Calculations on a surface Al atom (bonded to 5 O, and to F of the adsorbate; 0.9 Å below the adsorbate-free surface's top heavy atom) beside reacted WF6 (split into F5W (on Al and O) and F (on Al)) on clean amorphous Al₂O₃ surface (adsorbate coverage of 0.90 per nm²) with r²SCAN ΔSCF on r²SCAN+rVV10 geometries (remark: its lab check passed, but had no case like this; one small patch, and a learned potential made the glass; other products may be lower) yield an Al 2p3/2 core-level shift with respect to the substrate line of 0.84 eV, a ΔBE_initial(Al 2p3/2) vs. substrate peak of 0.72 eV and a final-state term of ΔEB(Al 2p3/2) relative to the substrate peak of 0.12 eV.